First-principles data

Calculations on the (111) surface of Ca6Mg2O in Fm-3m (5.8 Å film) with HISS (remark: doubtful) yield a mean density of states in a window of roughly ±0.2 eV centred on E$_{F}$ of 0.727 states/eV per atom.
With r2SCAN+SOC, we obtain for the ZnRhRuTi(110) surface in P4mm, no. 99 (8.6 Å thick layer) a mean density of states in a window of roughly ±0.2 eV centred on E$_{F}$ of 0.583 states/eV per atom.
With DFT-PBEsol, we obtain for SnCd$_{4}$S$_{4}$Se in R3m, no. 160 a mean density of states in a window of roughly ±0.2 eV centred on E$_{F}$ of 0.115 states/eV per atom, a polycrystalline shear modulus in the Voigt-Reuss-Hill approximation of 31.68 GPa, a Hill Young's modulus E$_{H}$ of 83.48 GPa, a single-crystal elastic constant C11 of 116.4 GPa, a single-crystal elastic constant C12 of 55.46 GPa and a single-crystal elastic constant C13 of 57.33 GPa.
With r2SCAN+rVV10, we obtain for the Ir$_{6}$Nb$_{7}$(10-11) surface in R-3m, no. 166 (13.4 Å thick layer) a mean density of states in a window of roughly ±0.2 eV centred on E$_{F}$ of 0.972 states/eV per atom.
With DFT (r2SCAN), we obtain for the RhLaMgSi$_{2}$(100) surface in I-4m2, no. 119 (10.3 Å thick layer) a mean density of states in a window of roughly ±0.2 eV centred on E$_{F}$ of 0.563 states/eV per atom.
Calculations on RuSrGe$_{3}$ in P6$_{3}$/mmc, no. 194 with r2SCAN+rVV10 (remark: doubtful) yield a mean density of states in a window of roughly ±0.2 eV centred on E$_{F}$ of 0.318 states/eV per atom.
Calculations on the CuCa$_{3}$N$_{2}$O(110) surface in P4/mmm, no. 123 (9.8 Å thick layer) with DFT-PBEsol yield a mean density of states in a window of roughly ±0.2 eV centred on E$_{F}$ of 0.584 states/eV per atom.
With DFT (r2SCAN), we obtain for the Sc$_{5}$GeS$_{4}$(100) surface in I4/m, no. 87 (8.2 Å thick layer) a mean density of states in a window of roughly ±0.2 eV centred on E$_{F}$ of 0.448 states/eV per atom.
With r2SCAN+D3(BJ), we obtain for the In$_{4}$La$_{3}$Mg$_{2}$(010) surface in C2/m, no. 12 (7.4 Å thick layer) a mean density of states in a window of roughly ±0.2 eV centred on E$_{F}$ of 0.904 states/eV per atom.
With hybrid DFT (HSE06), we obtain for the AlFeMnNb(110) surface in F-43m, no. 216 (4.2 Å thick layer) a mean density of states in a window of roughly ±0.2 eV centred on E$_{F}$ of 0.334 states/eV per atom, a DOS spin polarization near E$_{F}$ of 27.66 % and a highest spin moment of any atom of 3.647 μ_B.
Calculations on the ScLaP$_{2}$(11-20) surface in R-3m, no. 166 (11.9 Å thick layer) with hybrid DFT (HSE06) yield a mean density of states in a window of roughly ±0.2 eV centred on E$_{F}$ of 0.089 states/eV per atom.
Calculations on the SnPd$_{2}$BaSb(010) surface in P2$_{1}$/m, no. 11 (7.0 Å thick layer) with WC yield a mean density of states in a window of roughly ±0.2 eV centred on E$_{F}$ of 0.635 states/eV per atom.
With WC, we obtain for MoV$_{3}$ in Immm, no. 71 a mean density of states in a window of roughly ±0.2 eV centred on E$_{F}$ of 1.298 states/eV per atom and a mean Fermi speed of 3.340 10⁵ m/s.
Calculations on the (10-10) surface of HfNb2C3 in P-3m1 (11.0 Å film) with r2SCAN+SOC yield a mean density of states in a window of roughly ±0.2 eV centred on E$_{F}$ of 0.256 states/eV per atom.
Calculations on Ag$_{4}$SrGe$_{2}$ in Cmmm, no. 65 with HISS yield a mean density of states in a window of roughly ±0.2 eV centred on E$_{F}$ of 0.290 states/eV per atom.
Calculations on a (001) film of Au4Ag3In2 (about 8 Å thick (on the ordered crystal's own axes), with Ni for the outermost Ag) with SG4 yield a mean density of states in a window of roughly ±0.2 eV centred on E$_{F}$ of 0.564 states/eV per atom.
Calculations on Ba2AuCu in Amm2 with r2SCAN+D3(BJ)-ATM yield a mean density of states in a window of roughly ±0.2 eV centred on E$_{F}$ of 0.719 states/eV per atom and a mean Fermi speed of 4.314 10⁵ m/s.
With r2SCAN+rVV10, we obtain for the (10-11) surface of Mo3N2 in R-3m (4.9 Å film) a mean density of states in a window of roughly ±0.2 eV centred on E$_{F}$ of 0.490 states/eV per atom.
With vdW-DF-cx, we obtain for the Al(0001) surface in R-3m, no. 166 (14.0 Å thick layer) (remark: doubtful) a mean density of states in a window of roughly ±0.2 eV centred on E$_{F}$ of 0.428 states/eV per atom.
With DFT (r2SCAN), we obtain for Pd$_{2}$PtHf in I4/mmm, no. 139 a mean density of states in a window of roughly ±0.2 eV centred on E$_{F}$ of 0.355 states/eV per atom and a mean Fermi speed of 5.194 10⁵ m/s.
Calculations on the (110) surface of MnRhSb in F-43m (8.5 Å film) with vdW-DF2 yield a mean density of states in a window of roughly ±0.2 eV centred on E$_{F}$ of 0.777 states/eV per atom, a DOS spin polarization near E$_{F}$ of -2.92 % and a highest spin moment of any atom of 3.754 μ_B.
With DFT (LDA), we obtain for the In$_{2}$Zr$_{4}$N(110) surface in I4$_{1}$/amd, no. 141 (7.8 Å thick layer) a mean density of states in a window of roughly ±0.2 eV centred on E$_{F}$ of 1.007 states/eV per atom.
Calculations on a freestanding sheet of NbZr$_{3}$Te$_{8}$ in R-3m, no. 166 (2 layers thick) with rVV10 (remark: doubtful) yield a mean density of states in a window of roughly ±0.2 eV centred on E$_{F}$ of 0.309 states/eV per atom.
With DFT (r2SCAN), we obtain for the (11-20) surface of RuNiCu2 in R3m (3.9 Å film) (remark: doubtful: the cells may be in different spin or electronic states, so their differences needn't come from the stated change) a mean density of states in a window of roughly ±0.2 eV centred on E$_{F}$ of 0.704 states/eV per atom.
Calculations on AlLa$_{2}$Mg in P4/mmm, no. 123 with DFT-PBEsol yield a mean density of states in a window of roughly ±0.2 eV centred on E$_{F}$ of 0.939 states/eV per atom and a mean Fermi speed of 2.768 10⁵ m/s.
Calculations on the YLaPS(11-20) surface in R3m, no. 160 (10.1 Å thick layer) with DFT-PBEsol yield a mean density of states in a window of roughly ±0.2 eV centred on E$_{F}$ of 0.369 states/eV per atom.
Calculations on a (110) surface slab of Cu$_{2}$PdSc$_{2}$ (≈12-Å-thick layer with the outermost Cu substituted by Ag, indices in the ordered crystal's lattice basis) with hybrid DFT (HSE06) yield a mean density of states in a window of roughly ±0.2 eV centred on E$_{F}$ of 0.449 states/eV per atom.
Calculations on the Au$_{2}$K$_{2}$Cs(100) surface in Cmc2$_{1}$, no. 36 (5.1 Å thick layer) with DFT-PBEsol yield a mean density of states in a window of roughly ±0.2 eV centred on E$_{F}$ of 0.663 states/eV per atom.
With r2SCAN+SOC, we obtain for the Nb(111) surface in Fd-3m, no. 227 (6.6 Å thick layer) a mean density of states in a window of roughly ±0.2 eV centred on E$_{F}$ of 0.833 states/eV per atom.
With optB88-vdW, we obtain for the Al$_{3}$IrHf$_{3}$Si$_{2}$(10-10) surface in P-62m, no. 189 (5.7 Å thick layer) a mean density of states in a window of roughly ±0.2 eV centred on E$_{F}$ of 0.444 states/eV per atom.
Calculations on the CuLaGe$_{2}$(001) surface in Cmcm, no. 63 (8.4 Å thick layer) with MVS yield a mean density of states in a window of roughly ±0.2 eV centred on E$_{F}$ of 0.379 states/eV per atom.
With DFT (r2SCAN), we obtain for NbZr$_{2}$Te$_{6}$ in C2/m, no. 12 a mean density of states in a window of roughly ±0.2 eV centred on E$_{F}$ of 0.481 states/eV per atom.